{"compound": "clean (111) surface of copper", "system": "RuO4 adsorbed on a full inhibitor layer of methanethiol (bound by MeSH → CH3S* + ½ H2; 6.1 per nm²), cell footprint 1.48 nm²", "method": "r2SCAN+rVV10", "remark": "not checked against measurements; the adsorbed precursor is ionized, so this holds only at about one per cell", "E_ads of the molecule (negative = bound) [eV]": -0.95}
{"compound": "a-Si3N4 slab terminated by NH2 (4.3 nm⁻²) and NH (4.3 nm⁻²)", "system": "RuO4 adsorbed on a full inhibitor layer of 1,2,4-triazole (bound by triazole + NH2* → C2H2N3* + NH3; 3.4 per nm²), cell footprint 1.16 nm²", "method": "optB88-vdW//r2SCAN+rVV10", "remark": "not checked against measurements; one patch of a glass that a learned potential made; the slab has a lower form", "E_ads of the molecule (negative = bound) [eV]": -0.68}
{"compound": "clean (0001) surface of ruthenium", "system": "HfCl4 adsorbed on a full inhibitor layer of hexanethiol (bound by HexSH → C6H13S* + ½ H2; 5.7 per nm²), cell footprint 1.57 nm²", "method": "rev-vdW-DF2//r2SCAN+rVV10", "remark": "not checked against measurements", "E_ads of the molecule (negative = bound) [eV]": -0.25}
{"compound": "bare Mo(110)", "system": "bis(ethylbenzene)molybdenum adsorbed on a full inhibitor layer of acetylacetone (enol) (bound by Hacac → C5H7O2* + ½ H2; 3.3 per nm²), less one molecule per cell,, 1.54 nm² cell", "method": "rev-vdW-DF2//r2SCAN+rVV10", "remark": "not checked against measurements", "E_ads of the molecule (negative = bound) [eV]": -0.79}
{"compound": "amorphous SiO2 with 4.1 OH per nm²", "system": "MoOF4 adsorbed on a full inhibitor layer of acetic acid (bound by AcOH + OH* → C2H3O2* + H2O; 3.4 per nm²), less one molecule per cell,, 1.45 nm² cell", "method": "rev-vdW-DF2//r2SCAN+rVV10", "remark": "not checked against measurements; one patch of a glass that a learned potential made; the slab has a lower form", "E_ads of the molecule (negative = bound) [eV]": -0.82}
{"compound": "clean TiN(100)", "system": "hexanethiol adsorbed, cell footprint 1.16 nm²", "method": "RPBE//r2SCAN+rVV10", "remark": "not checked against measurements; crowded by its periodic images", "E_ads of the molecule (negative = bound) [eV]": 0.32}
{"compound": "amorphous WO3 with 4.1 OH per nm² (a model of tungsten's native oxide)", "system": "ethanol adsorbed, 1.46 nm² cell", "method": "ωB97M-V//r2SCAN+rVV10", "remark": "not checked against measurements; one patch of a glass that a learned potential made", "E_ads of the molecule (negative = bound) [eV]": -0.88}
{"compound": "Cu2O(100) with 5.6 bridging OH/nm² (model of native copper oxide)", "system": "bis(ethylcyclopentadienyl)ruthenium adsorbed on a full inhibitor layer of aniline (bound by aniline + OH* → C6H6N* + H2O; 4.2 per nm²), cell footprint 1.43 nm²", "method": "r2SCAN+rVV10", "remark": "not checked against measurements", "E_ads of the molecule (negative = bound) [eV]": -0.70}
{"compound": "amorphous Al2O3 with 7.2 OH per 100 Å² of surface", "system": "(cyclopentadienyl)indium adsorbed, cell footprint 1.11 nm²", "method": "optB88-vdW//r2SCAN+rVV10", "remark": "not checked against measurements; one patch of a glass that a learned potential made; the adsorbed molecule has a nearly broken bond; the slab has a lower form", "E_ads of the molecule (negative = bound) [eV]": -1.10}
{"compound": "clean (111) surface of iridium", "system": "RuO4 adsorbed, cell footprint 1.02 nm²", "method": "optB88-vdW//r2SCAN+rVV10", "remark": "not checked against measurements; a lower, reacted state exists", "E_ads of the molecule (negative = bound) [eV]": -2.84}
{"compound": "amorphous HfO2 with 6.7 OH per 100 Å² of surface", "system": "tetrakis(dimethylamido)hafnium adsorbed on a full inhibitor layer of (diethylamino)trimethylsilane (bound by SiMe3(NEt2) + H* → SiC3H9* + C4H11N; 2.5 per nm²), cell footprint 1.19 nm²", "method": "rev-vdW-DF2//r2SCAN+rVV10", "remark": "not checked against measurements; one patch of a glass that a learned potential made", "E_ads of the molecule (negative = bound) [eV]": -0.72}
{"compound": "clean (110) surface of tungsten", "system": "tetrakis(dimethylamido)hafnium adsorbed on a full inhibitor layer of trimethylamine (bound by NMe3 → C3H8N* + ½ H2; 3.4 per nm²), cell footprint 1.48 nm²", "method": "r2SCAN+rVV10", "remark": "not checked against measurements", "E_ads of the molecule (negative = bound) [eV]": -0.75}